Simulation summary

r2SCAN+rVV10 predicts that cubic BiRhTe in P213 has a bulk elastic modulus of 108 GPa. r²SCAN predicts that Cu2Sb-type manganese aluminum germanide in P4/nmm has a bulk elastic modulus of 110 GPa. r²SCAN predicts that monoclinic FeSbTe in P21/c has a bulk elastic modulus of 72 GPa. r²SCAN gives Heusler Ru2SnTi a bulk elastic modulus of 225 GPa. r2SCAN+U predicts that Cu3ScO6 in Cmmm has a bulk elastic modulus of 191 GPa. r2SCAN+rVV10 gives monoclinic LaRbS3Tl2 in P21/m a bulk elastic modulus of 22 GPa. r²SCAN gives rhombohedral Ge2Si5Sn in R-3m a bulk elastic modulus of 80 GPa. r²SCAN gives orthorhombic B4MnNd in Pbam a bulk elastic modulus of 170 GPa.